Calculated properties

Crystal  Space group  Case  Functional  Remark  Result
Sn-substituted InN (P63mc, In-site dopant fraction 2.78%, dopant density 8.9×10²⁰ cm⁻³)  -  periodic array of neutral dopants, at the undoped r2SCAN lattice, no spin-orbit coupling  r2SCAN  not checked against measurements  ratio of free-electron concentration to dopant concentration 1
HfZrO₄  Cmmm  Re substituting for Hf (Re_Hf), with the pure elements as reservoirs  rev-vdW-DF2 with HSE06 band edges  not checked against measurements  formation energy (E_F = E_g/2) 7.21 eV; preferred defect charge q with the electron chemical potential at mid-gap 1 e